Computed values

BN<sub>3</sub>Sc<sub>2</sub> (C2/m); LDA; density of states within about 0.4 eV of the Fermi level: 0.081 states/eV per atom
Nb<sub>3</sub>O<sub>8</sub>W (Cmmm), at p = 6 GPa; r2SCAN; density of states within about 0.4 eV of the Fermi level: 0.404 states/eV per atom
CaCo<sub>2</sub>O<sub>12</sub>Si<sub>4</sub> (C2); optB88-vdW; density of states within about 0.4 eV of the Fermi level: 0.482 states/eV per atom; spin polarisation near the Fermi level: -52.81 %; largest spin moment on one atom: 2.950 μB
InAuO (P-42m); LDA; density of states within about 0.4 eV of the Fermi level: 0.219 states/eV per atom
MoSe<sub>8</sub>Ta<sub>2</sub> (Cmmm); PBEsol; density of states within about 0.4 eV of the Fermi level: 0.583 states/eV per atom
Li2SrTa2S7 (I4/mmm); r2SCAN+SOC (remark: doubtful: the average over energy may be far from the value at the Fermi level itself, and can even change the other way); density of states within about 0.4 eV of the Fermi level: 0.122 states/eV per atom
AlB3As4 (Imm2), at 4.5 GPa; rev-vdW-DF2 (remark: doubtful: the average over energy may be far from the value at the Fermi level itself, and can even change the other way); density of states within about 0.4 eV of the Fermi level: 0.158 states/eV per atom
Mn2PBr (Cm), +2% uniaxial strain along [100]; PBE; density of states within about 0.4 eV of the Fermi level: 0.383 states/eV per atom; largest spin moment on one atom: 3.643 μB; energy relative to the unstrained cell: 1.057 meV/atom; uniaxial stress, positive in tension: 1.049 GPa